Simulation summary

compound	space group	measured	method	bulk modulus B0 [GPa]
tetragonal MnAc2O4	P42/ncm	-	r2SCAN+U	115
RuNbN	P4/nmm	-	r2SCAN meta-GGA	299
trigonal Mo2SiSe2S4	P-3m1	-	r2SCAN+rVV10	51
Cu3Au-type Mn3Sb	-	-	r2SCAN meta-GGA	70
rhombohedral BiYO3	R3c	-	r2SCAN meta-GGA	48
monoclinic In4ZnHg3Cs4Te12	C2/c	-	r2SCAN meta-GGA	20
tetragonal MoTaN	P4/nmm	-	r2SCAN meta-GGA	323
orthorhombic BaGe2PN5	P212121	-	r2SCAN+rVV10	87
Tl8Cd3Zn9Te16	P2	-	r2SCAN meta-GGA	30
hexagonal HfSi2 (hafnium disilicide)	P6222	-	r2SCAN meta-GGA	144
tetragonal Re2Zr13	I4/m	-	r2SCAN meta-GGA	97
CaSnO3	R-3	CaSnO3 (Pnma): bulk modulus = 163 GPa	r2SCAN meta-GGA	138
rhombohedral Hf7Pb2O16	R-3	-	r2SCAN meta-GGA	198
ternary skutterudite Co2Ge3Te3	-	-	r2SCAN meta-GGA	92
K2CuVSe2S2	Fdd2	-	r2SCAN meta-GGA	21
trigonal GaMg9O8	P-3m1	-	r2SCAN meta-GGA	144
Li3MgHf12N16	C2/m	-	r2SCAN meta-GGA	250
orthorhombic BNH	Cmcm	-	r2SCAN+rVV10	49
Be2Sn2As3P	C2	-	r2SCAN meta-GGA	71
cubic SnOsRuZr	F-43m	-	r2SCAN+rVV10	226
trigonal Cd2CuSe2I	P3m1	-	r2SCAN meta-GGA	46
rhombohedral Fe14MnTi6Si7	R-3	-	r2SCAN meta-GGA	243
orthorhombic PdCa9	Cmcm	-	r2SCAN meta-GGA	20
tetragonal InCu3S4	I-42m	-	r2SCAN+rVV10	86